r2SCAN + transition-state theory with r2SCAN vibrations run on tantalum disilicide (space group P6_222), 0.2 at.% excess Ta (remark: this method missed its lab check on diffusion in compounds; a lower path may exist) finished: Arrhenius activation energy at 300 °C of the net-transport (not tracer) diffusivity of Ta (along c) = 1.67 eV, log10 of the net-transport (not tracer) diffusivity of Ta in cm²/s at 100 °C (along c) = -27.2, log10 of the net-transport (not tracer) diffusivity of Ta in cm²/s at 300 °C (along c) = -19.3, log10 of the net-transport (not tracer) diffusivity of Ta in cm²/s at 400 °C (along c) = -17.1, prefactor of the net-transport (not tracer) diffusivity of Ta (along c) = 2e-05 cm²/s, activation volume of the net-transport (not tracer) diffusivity of Ta (along c) = 0.24 atomic volumes
RPBE + transition-state theory with r2SCAN vibrations run on tantalum trialuminide (space group I4/mmm), 0.2 at.% excess Ta, D022 structure (remark: the same calculation in r2SCAN missed its lab check on diffusion in compounds; a lower path may exist) finished: Arrhenius activation energy at 300 °C of the net-transport (not tracer) diffusivity of Ta (in the basal plane) = 2.15 eV, log10 of the net-transport (not tracer) diffusivity of Ta in cm²/s at 100 °C (in the basal plane) = -33.6, log10 of the net-transport (not tracer) diffusivity of Ta in cm²/s at 300 °C (in the basal plane) = -23.5, log10 of the net-transport (not tracer) diffusivity of Ta in cm²/s at 400 °C (in the basal plane) = -20.7